First-principles data

According to r²SCAN+rVV10, against HSE06's band edges, the P<sub>S</sub> defect in GaInS<sub>3</sub> (Cmc2<sub>1</sub>, #36) (remark: relaxed again to a b axis 8% shorter than its try's) has an acceptor charge transition level referenced to the VBM of 1.14 eV and a deepest defect level measured from the nearest band edge of 1.14 eV.